Simulation summary

We ran DFT (r2SCAN) on Sc_Zn in chalcopyrite ZnSnAs₂ in I4̄2d (dopant: Sc, 10%) and found that its length of lattice vector a is 5.903 Å, its lattice parameter c is 11.86 Å, its average distance from the dopant site to its 4 nearest neighbors is 2.632 Å and its ΔV/V (per-atom volumes) is 2.106 %.
When Te substituting for As (site 4 of 4) in AlB3As4 in R3m (1 in 16) is calculated with DFT (r2SCAN), the length of lattice vector a is 3.546 Å, the lattice parameter c is 35.59 Å, the average distance from the dopant site to its 3 nearest neighbors is 2.322 Å and the ΔV/V (per-atom volumes) is 1.968 %.
When Fe_Ga in InGaZnO₄ in R3m (1 out of 7) is calculated with DFT (r2SCAN), the length of lattice vector a is 3.312 Å, the lattice parameter c is 25.80 Å, the average distance from the dopant site to its 5 nearest neighbors is 1.960 Å and the ΔV/V (per-atom volumes) is 0.262 %.
When keutschite (AgCu₂AsS₄) is calculated with DFT (r2SCAN), the length of lattice vector a is 5.530 Å and the lattice parameter c is 10.17 Å.